Computed values

crystal & system & theory & remark & E_seg relative to a substitutional site in bulk TaN (negative if bound) [eV] \\
\hline
Cu replacing Ta at the (11-22) twin boundary in TaN with the WC structure & one solute per 0.84 nm² of GB, occupying the Ta site that is most compressed & r²SCAN & not checked against measurements & -0.08 \\